* an interstitial O2 molecule in amorphous In-Zn oxide (In:Zn = 1:1), at a site beside a void where it rests at charge 0 as a triplet O2 molecule, with O bonded to Zn at 2.39 Å, and O bonded to Zn at 2.46 Å: HSE (remark: a learned potential made the glass; not checked against measurements, and a related check on crystals missed; one site in one model; includes a lasting rearrangement of the glass) effective two-electron correlation energy (U_eff) 0.36 eV
* elemental silicon (space group No. 227), ordered alloy with arsenic at a site fraction x = 1/16 on the silicon sublattice, neutral Si15As cell of symmetry F-43m, in shear on (111) along [11-2], other stresses relaxed: GGA-PBEsol shear stress based on instantaneous area at a shear strain γ of 21% 5.35 GPa, shear stress based on instantaneous area at a shear strain γ of 24.5% 5.72 GPa, shear stress based on instantaneous area at a shear strain γ of 28% 5.85 GPa, shear stress based on instantaneous area at a shear strain γ of 31.5% 5.97 GPa, shear stress based on instantaneous area at a shear strain γ of 35% 5.91 GPa, shear stress based on instantaneous area at a shear strain γ of 38.5% 5.60 GPa
* lithium aluminide (space group No. 227), chlorine on the lithium site: RPBE + defect scattering theory (remark: not checked against measurements; may not be converged with the cell's size) dρ_0/dc (c → 0) 8.90 μΩ cm per at.%
* fcc Ir Σ9 (114)[1-10] symmetrical tilt grain boundary with Th impurity, one solute atom per 1.25 nm²: r²SCAN (remark: this method missed its lab check) E_seg,min (from a bulk Ir substitutional site, negative if bound) -3.50 eV
* amorphous In-Zn mixed oxide with a molar In-to-Zn ratio of 2:1, In atom (bonded to 5 O; to 6 O without the defect; 2.36 Å from the defect) at an O vacancy holding one H (charge -1; as H on metal; the missing O was bonded to 3 In; nearest metals In at 1.5 Å, In at 2.1 Å, In at 2.4 Å, Zn at 2.4 Å and In at 3.6 Å): r²SCAN (remark: not checked against measurements; a learned potential made the glass; it may ionize in a larger cell; metals trap two of the electrons, and in HSE06 such forms are almost never as stable as charge +1; includes a lasting rearrangement of the glass; without the cell's charged background, about 0.2 eV higher per unit of positive charge; with the core hole its sign may differ) initial-state In 1s core-level shift (CLS) from the mean In binding energy in the defect-free film 0.43 eV, initial-state In 1s core-level binding energy shift relative to the same atom in the defect-free structure 0.74 eV
* the gas-phase reaction PI3 + H2O → PI2(OH) + HI: PBE0-D3(BJ) (remark: not checked against measurements) enthalpy change of the reaction at 298 K 8.5 kJ/mol, reaction entropy at a temperature of 298 K and a pressure of 1 bar 5 J/(mol K)
* a free-standing (111) film of 5 cation layers cut from polar orthorhombic (Pca21) Hf0.5Zr0.5O2, polar axis c, Hf and Zr in alternate planes, with 4 × (O replaced by 2 F) on each face per 45 Å² cell: r2SCAN on r2SCAN+rVV10 geometries (remark: not checked against measurements; includes the effect of the field from its faces' net charge) area-normalized excess energy ΔE/2A (average of both faces, relative to the crystal and free HF and H2O at 0 K) -0.987 J m-2, E_form referenced to monoclinic P21/c bulk and free molecular HF and H2O at 0 K -225.0 meV per cation, substitution energy per O replaced with 2 F, relative to the clean slab, with HF as reactant and H2O as by-product (negative if exothermic) -1.700 eV
* common salt (space group No. 225), brittle cleavage parallel to the (100) crystallographic plane, cut between atomic planes 2.80 Å apart, with Na and Cl outermost on both sides: HSE06 on r2SCAN geometries (remark: not checked against measurements) ideal work of separation to form two surfaces relaxed with (1×1) periodicity 0.292 J m-2
* Mo3Al8 (space group No. 12), V_Al-V_Mo divacancy, cell with β = 101°: r2SCAN + transition-state theory with r2SCAN vibrations (remark: this method missed its lab check on diffusion in compounds; a lower path may exist; uses lower magnetic states in which it wasn't relaxed) lg D of the migrating defect in the [001] direction (c axis), D in cm² s⁻¹, 300 °C -32.8
* zinc-blende carborundum, niobium on the carbon site, charge +3, Nb relaxed off the site, like an interstitial beside a vacancy, no free-carrier scattering, 1e20 defects/cm³: r2SCAN + T-matrix and Boltzmann transport (remark: this method missed its lab check on dopants that give free carriers; the defect's scattering is probably a little low) average inverse relaxation time for phonon-defect scattering at 2 THz (force-constant change ΔK only) 0.55 ns⁻¹, average inverse relaxation time for phonon-defect scattering at 3 THz (force-constant change ΔK only) 3.4 ns⁻¹, average inverse relaxation time for phonon-defect scattering at 4 THz (force-constant change ΔK only) 16 ns⁻¹, average inverse relaxation time for phonon-defect scattering at 6 THz (force-constant change ΔK only) 290 ns⁻¹, average inverse relaxation time for phonon-defect scattering at 8 THz (force-constant change ΔK only) 220 ns⁻¹, average inverse relaxation time for phonon-defect scattering at 12 THz (force-constant change ΔK only) 210 ns⁻¹
* reaction (Cp)* → cyclo[CCHCHCHCH]* + H* on Al-terminated γ-TiAl(110): optB88-vdW//rev-vdW-DF2 (remark: the same calculation in rev-vdW-DF2 missed its lab check) activation energy from the adsorbed reactant 1.12 eV
* bare W(110) slab, reaction [C5H14NSi]* + AlMe2(OiPr) → Me* + [C5H14NSi]AlMe(OiPr)* (AlMe2(OiPr) = isopropoxodimethylaluminium) at a full inhibitor layer of (dimethylamino)trimethylsilane (bound by SiMe3(NMe2) → SiC5H14N* + ½ H2; 2.0 per nm²), 1.48 nm² cell: optB88-vdW//r2SCAN+rVV10 (remark: not checked against measurements; other bonds change too) reaction energy with the products still adsorbed, referenced to the separated reactants -0.35 eV
* hydroxylated monoclinic HfO2(-111) slab carrying 2.3 terminal OH groups, 2.3 bridging OH groups and 2.3 H2O molecules per square nanometer, band of the O-H stretch of hydrogen-bonded OH bonded to two Hf (3 modes per cell), 1.3 nm² cell: r2SCAN+rVV10 mean bond distance of the stretching bonds 0.975 Å, Cartesian IFC between the bonded atoms in the bond direction 43.8 eV/Å², dHB(H···O) 2.17 Å
* the gas-phase dissociation BO(OH) → BO + OH: B2GP-PLYP-D3(BJ)//ωB97X-D3(BJ) (remark: not checked against measurements) bond cleavage energy at 0 K 6.09 eV
* rutile germanium(IV) oxide, H_i diffusion, path: the lowest for long-range travel along one line, charge +1: HSE (remark: not checked against measurements) ΔP_min, lowest principal value of the transition-state elastic dipole tensor less the orientational average of the ground-state one (P > 0 for expansion) -3.9 eV, intermediate principal component of the activation elastic dipole, saddle point minus orientation-averaged ground state (positive if it expands the crystal) -0.8 eV, largest eigenvalue of ΔPij = Pij(saddle) − ⟨Pij(ground state)⟩ averaged over orientations (positive for lattice expansion) 2.7 eV
* O at an interstitial site in amorphous In-Ga-Zn oxide (In:Ga:Zn = 2:1:1 at. ratio), mean over sites: HISS (remark: a learned potential made the glass; not checked against measurements, and a related check on crystals missed) (0/2-) CTL below the CBM 1.28 eV, (0/2-) CTL above the VBM 1.97 eV
* the gas-phase ion-pair formation e⁻ + GeHI3 → GeI3⁺ + H⁻ + e⁻: ωB97M-V//ωB97X-D3(BJ) (remark: not checked against measurements) Eth (thermochemical, 0 K) 9.84 eV
* (010) surface of NiSi (indexed in Pnma with b as the shortest axis), initially clean, following adsorption of 3.5 fluorine atoms per nm², reaction F(g) → F(surface), 1.13 nm² cell: RPBE//r2SCAN+rVV10 (remark: not checked against measurements; the starting surface has a lower form) mean ΔE_rxn from zero up to this coverage -5.09 eV
* amorphous HfO2 on amorphous InGa3Zn2O8, Ga atom (bonded to 4 O at 1.79 to 1.85 Å; 3.1 Å from the defect's centre; 2.1 Å into the amorphous InGa3Zn2O8 from the interface) at C on O's site with added H (charge +3; 0.7 Å into the amorphous InGa3Zn2O8 from the interface) in a stack: r2SCAN ΔSCF on HSE06 geometries (remark: atoms' shifts narrowly missed their lab check; one small model of the interface; includes a wider rearrangement of the stack; atoms move off their sites; a lower structure may be missing) ΔBE(Ga 2p) vs. the interior mean of defect-free amorphous InGa3Zn2O8 0.22 eV
* isobutane adsorbed on bare Cu(111), coverage 1.14 per nm², intact: r2SCAN+rVV10 shortest H(adsorbate)-Cu(surface) bond length 1.94 Å, largest C-H bond length change, adsorbed minus free molecule 0.023 Å
* wurtzite gallium mononitride (space group No. 186), molybdenum on the gallium site, net spin 0 μB at charge +3 and 1 μB at charge +2: r²SCAN (remark: such values missed their lab check) PL band width W(0 K) for electron capture by the +3 state 0.44 eV
* amorphous In-Ga-Zn-O (In:Ga:Zn = 10:1:1), O atom (bonded to 3 In at 2.09 to 2.18 Å), defect-free, quenched sample 2: r²SCAN (remark: such values missed their lab check; a learned potential made the glass) NQCC C_Q for ¹⁷O 5.15 MHz, quadrupolar asymmetry 0.32
* BF3 on unpassivated CoSi2(111), Si-Co-Si trilayer-terminated, coverage 0.91 per nm², reacted: split into BF2 (on Co) and F (on Si), 1 B-F bond opened: r2SCAN+rVV10 (remark: not checked against measurements; other products may be lower) adsorption energy with surface reaction, referenced to the gas-phase molecule (exothermic negative) -0.50 eV
* the reaction COOH* → CO2* + H* on Rh(211): harmonic transition-state theory on rev-vdW-DF2 (remark: this method missed its lab check on barriers) log10 kf(200 °C) in s⁻¹ 6.2, log10 kf(300 °C) in s⁻¹ 7.5, log10 kf(400 °C) in s⁻¹ 8.3, log10 of the reverse rate coefficient in s⁻¹ per surface site at 300 °C, for unit coverages of the reacting species 4.7